Calculated properties

We ran r2SCAN on ZrTe (I41md) and found that its B_0 is 102 GPa.
We ran r²SCAN+rVV10 on monolayer Bi2Se3 stacked on monolayer GeH (remark: unreliable, as it has next to no gap) and found that its adhesion energy is 8.64 meV Å⁻², its interface spacing is 2.66 Å and its interface dipole Δ is 0.00900 eV.
When ScAlN2(110) [Pmc21] [wurtzite (10-10)] covered by GaP(110) [F-43m] is calculated with r²SCAN+rVV10 with HSE06 band edges, the band offset VBM(GaP) − VBM(ScAlN2) is 1.45 eV and the band offset CBM(GaP) − CBM(ScAlN2) is -0.551 eV.
When a film of BaF2(111) [Fm-3m] on LaAlO3(110) [Pm-3m] is calculated with r²SCAN+rVV10, the work of separation is 1.08 J/m2, the minimum atom–atom distance between film and substrate is 1.86 Å and the interface dipole Δ is -1.85 eV.
When a film of ScN(100) [Fm-3m] on MgCN2(01-12) [R-3m] is calculated with r²SCAN+rVV10, the work of separation is 1.02 J/m2, the minimum atom–atom distance between film and substrate is 2.30 Å and the interface dipole Δ is -0.0153 eV.
When P-6m2 WC(10-10) on Fm-3m NbN(100) is calculated with r²SCAN+rVV10, the work of separation is 3.74 J/m2, the minimum atom–atom distance between film and substrate is 2.01 Å and the work function difference (WC minus NbN) is 2.47 eV.
When a film of CuCl(110) [F-43m] on Ca2Al2O5(010) [Ima2] is calculated with r²SCAN+rVV10, the work of separation is 1.08 J/m2, the minimum atom–atom distance between film and substrate is 1.85 Å and the interface dipole Δ is 0.755 eV.
We ran r²SCAN+rVV10 on a film of NiWO4(010) [P2/c] on ZnWO4(010) [P2/c], lattice match 2 and found that its work of separation is 1.65 J/m2, its minimum atom–atom distance between film and substrate is 2.09 Å and its interface dipole Δ is 0.183 eV.
We ran r²SCAN+rVV10 on a film of Pt(100) [Fm-3m] on BaTiO3(100) [P4mm] and found that its minimum atom–atom distance between film and substrate is 2.10 Å and its interface dipole Δ is 1.18 eV.
When a film of MoSi2(101) [I4/mmm] on GeO2(110) [P42/mnm], lattice match 3 is calculated with r²SCAN+rVV10, the minimum atom–atom distance between film and substrate is 1.70 Å and the interface dipole Δ is -0.837 eV.
When P42/mnm ZnF2(101) on Cmc21 Mg2PN3(100) is calculated with r²SCAN+rVV10 with HSE06 band edges, the band offset VBM(ZnF2) − VBM(Mg2PN3) is -2.75 eV and the band offset CBM(ZnF2) − CBM(Mg2PN3) is -1.75 eV.
When Amm2 KNbO3(010) on Cc BiScO3(010) is calculated with r²SCAN+rVV10, the work of separation is 1.75 J/m2 and the minimum atom–atom distance between film and substrate is 2.02 Å.